Q: What does r²SCAN+rVV10 give for ZnEt2 adsorbed on bare CoSi2(111), ending in a Si-Co-Si trilayer (coverage 0.91 per nm², reacted: split into ZnC2H5 (on Co and Si) and C2H5 (on Si), 1 Zn-C bond opened)?
A: The E_ads,nl (nonlocal dispersion part of the adsorption energy) is -0.51 eV.

Q: What does r²SCAN+rVV10 give for F2 adsorbed on Ir(111), with a quarter layer of O in fcc hollows (2×2) (coverage 0.98 per nm², reacted: split into 2 × F (on Ir), 1 F-F bond opened)?
A: The E_ads,nl (nonlocal dispersion part of the adsorption energy) is -0.19 eV.

Task: estimate the r²SCAN+rVV10 result for ClF3 adsorbed on the clean, buckled-dimer Si(100)-p(2×2) surface (coverage 0.85 per nm², reacted: split into Cl (on Si) and 3 × F (on Si), 3 Cl-F bonds opened).
Answer: E_ads,nl (nonlocal dispersion part of the adsorption energy) -0.13 eV

Task: estimate the r²SCAN+rVV10 result for the HF/monoclinic HfO2(001) adsorption system, bare surface (coverage 0.95 per nm², reacted: split into F (on Hf) and H (on O), 1 F-H bond opened) (remark: the surface is metastable, as it has a lower form).
Answer: E_ads,nl (nonlocal dispersion part of the adsorption energy) -0.11 eV